Calculated properties

## NbVW2 intermetallic (P4/mmm)
PBEsol+DMFT results
largest persistent d-electron local moment in the paramagnet: 0.071 μB
largest instantaneous d-shell magnetic moment: 1.780 μB
quasiparticle mass enhancement 1/Z: 1.075

## ThCr2Si2-type LaCo2Si2 (I4/mmm)
PBEsol+DMFT results
largest persistent d-electron local moment in the paramagnet: 0.189 μB
largest instantaneous d-shell magnetic moment: 1.395 μB
quasiparticle mass enhancement 1/Z: 1.280

## PdSe2 (palladium selenide) (P21/c), -1% biaxial strain in the (001) plane
PBEsol+DMFT results
largest persistent d-electron local moment in the paramagnet: 0.011 μB
largest instantaneous d-shell magnetic moment: 0.831 μB

## BaCu3O4 (barium copper oxide) (Cmmm), +2% biaxial strain in the (010) plane
PBEsol+DMFT results
largest persistent d-electron local moment in the paramagnet: 0.464 μB
largest instantaneous d-shell magnetic moment: 0.912 μB
quasiparticle mass enhancement 1/Z: 3.181

## TiGe2 (titanium germanide) (P6222)
PBEsol+DMFT results
largest persistent d-electron local moment in the paramagnet: 0.112 μB
largest instantaneous d-shell magnetic moment: 1.639 μB
quasiparticle mass enhancement 1/Z: 1.118

## NbCrC2 (P4/mmm)
PBEsol+DMFT results
largest persistent d-electron local moment in the paramagnet: 1.770 μB
largest instantaneous d-shell magnetic moment: 2.462 μB

## CoCu5 intermetallic (Cmmm)
PBEsol+DMFT results
largest persistent d-electron local moment in the paramagnet: 1.269 μB
largest instantaneous d-shell magnetic moment: 1.688 μB
quasiparticle mass enhancement 1/Z: 3.913

## Cd2Gd2NiPtGe4 (C222)
PBEsol+DMFT results
largest persistent d-electron local moment in the paramagnet: 0.038 μB
largest instantaneous d-shell magnetic moment: 0.951 μB
quasiparticle mass enhancement 1/Z: 1.067

## Nb, -0.75% uniaxial strain along [001]
PBEsol+DMFT results
largest persistent d-electron local moment in the paramagnet: 0.138 μB
largest instantaneous d-shell magnetic moment: 1.744 μB
quasiparticle mass enhancement 1/Z: 1.123

## Ti2AuAgAl2 intermetallic (P-6m2)
PBEsol+DMFT results
largest persistent d-electron local moment in the paramagnet: 0.409 μB
largest instantaneous d-shell magnetic moment: 1.717 μB
quasiparticle mass enhancement 1/Z: 1.329

## Sc2NiAs (scandium nickel arsenide) (Amm2), -3% biaxial strain in the (001) plane, other dimensions held
PBEsol+DMFT results
largest persistent d-electron local moment in the paramagnet: 0.053 μB
largest instantaneous d-shell magnetic moment: 1.017 μB
quasiparticle mass enhancement 1/Z: 1.064

## Au3Pd2In intermetallic (P-6m2)
PBEsol+DMFT results
largest persistent d-electron local moment in the paramagnet: 0.009 μB
largest instantaneous d-shell magnetic moment: 0.632 μB
quasiparticle mass enhancement 1/Z: 1.014